Calculated properties

DFT-PBEsol predicts that delafossite PdCoO2 has a formation energy of -0.9 eV per atom.
DFT-PBEsol predicts that Ta3NbCr8 in P3m1 has a formation energy of -0.1 eV per atom.